[HSE06] GaN, nearest-neighbor Mn_Ga–N_i pair, charge +1, spin 2, about Cs symmetry, nucleus: Ga with 4 N at 1.90 to 2.01 Å, 3.44 Å from the atom with the most spin, mean of 2 alike (remark: a state with opposed spins is lower; not HSE06's ground state; the isotropic part lacks core polarization): ⁶⁹Ga A-tensor eigenvalue of least magnitude = 11.7 MHz, ⁶⁹Ga principal hyperfine coupling constant (second largest in magnitude) = 11.9 MHz, ⁶⁹Ga principal hyperfine coupling constant (largest in magnitude) = 27.6 MHz
[HSE06] monoclinic Ga2O3, point defect Hg_Ga, charge +1, spin 1, on the Ga site with 6 O at a mean 2.00 Å, about Cs symmetry, nucleus: Ga with 6 O at 1.91 to 2.13 Å, 3.19 Å from the atom with the most spin, mean of 2 alike (remark: the isotropic part lacks core polarization): ⁶⁹Ga A-tensor eigenvalue of least magnitude = -17.9 MHz, ⁶⁹Ga principal hyperfine coupling constant (second largest in magnitude) = -18.1 MHz, ⁶⁹Ga principal hyperfine coupling constant (largest in magnitude) = -18.3 MHz